Q: What does PBEsol give for monoclinic LaY₅Sb₆ (No. 12)?
A: The cell volume per atom is 29.4 Å³/atom.

Q: What does AM05 give for C substituting for N (site 1 of 6) in Y2Sc3AlN6 (Pm) (1 in 12)?
A: The calculated energy of the lowest unoccupied state relative to the highest occupied state is 0.000 eV.

Q: What does TPSS give for substitutional As on the P site (site 7 of 7) in monoclinic In₅Al₃P₇Sb (No. 6) (1 of 14 replaced) (remark: doubtful: it includes the strain energy of another functional's geometry)?
A: The substitution energy E_sub is 0.08 eV.

Task: estimate the HSE06 result for substitutional Cr on the W site in a sheet of WMo₂S₆ (1 of 4 replaced).
Answer: ionization energy 6.31 eV

Q: What does optB88-vdW give for substitutional Zn on the Al site (site 1 of 2) in monoclinic Ti₃TaAl₄ (No. 12) (1 of 16 replaced) (remark: doubtful: it includes the strain energy of another functional's geometry)?
A: The substitution energy E_sub is 0.50 eV.

Q: What does HSE06 give for the (010) surface of Mg2Nb2O7 (C2/m) (13.1 Å film)?
A: The conduction band minimum below the vacuum level is 2.87 eV.

Task: estimate the LDA result for orthorhombic YMoN₃ (0 1 0) (No. 26) (slab thickness = 11.8 Å).
Answer: calculated band gap 1.17 eV

Task: estimate the HSE06 result for substitutional Pt on the Pd site (5-fold site) in rhombohedral MgPd₄Sn₂ (No. 166) (1 of 16 replaced) (remark: doubtful: it includes the strain energy of another functional's geometry).
Answer: substitution energy E_sub 0.11 eV

Task: estimate the MS-PBEl result for a neutral H interstitial in ZrInSb2 (Amm2) (24-atom cell, from the pure elements) (remark: doubtful: it includes the strain energy of another functional's geometry).
Answer: defect formation enthalpy ΔHf 0.76 eV

Q: What does r2SCAN give for substitutional Si on the N site in orthorhombic InGaNAs (No. 26) (1 of 8 replaced)?
A: The net μ_spin per cell is 0.940 Bohr magnetons and the largest local magnetic moment (spin contribution) is 0.171 Bohr magnetons.

Q: What does PBEsol+DMFT give for substitutional S on the Te site in tetragonal CrPd₅Te (No. 123) (1 of 4 replaced) (remark: not the ground state)?
A: The maximum dynamically screened moment of a d shell in the paramagnetic state is 4.518 Bohr magnetons and the largest instantaneous d-shell magnetic moment is 4.581 Bohr magnetons.

Task: estimate the HSEsol result for tetragonal WPdNi₆ (No. 123).
Answer: DOS within ~0.4 eV of EF 0.372 states/eV per atom